DFT results

According to r2SCAN, Ni2AuGa (P4/mmm) (+2.4% biaxial strain in the (001) plane) has a lattice strain Δd/d_0 of the (001) planes of -3.198 %. At the PET-MAD-S 1.6 (machine-learned potential) level, tetragonal Zr2TiZn (P4/mmm) (remark: doubtful: it relaxed to a cell whose proportions differ from the given one's by over 8%) shows a lowest optical-branch frequency at the BZ center (negative for an imaginary mode) of 125.2 1/cm. At the r²SCAN0 level, tetragonal ordered Cd0.75Zn0.25Se (I-42m) shows a calculated minimum direct energy gap of 2.602 eV. At the PBEsol level, HfAu2In (P4/mmm) shows a bulk modulus B of 116 GPa.